First-principles data

When ordered GaTeBr₀.₅I₀.₅ (Cm) is calculated with optPBE-vdW, the atomic volume is 36.0 Å³ per atom.

When Sc6AlFeO2 (Fm-3m) is calculated with MACE-MPA-0 (machine-learned potential), the atomic volume is 17.2 Å³ per atom.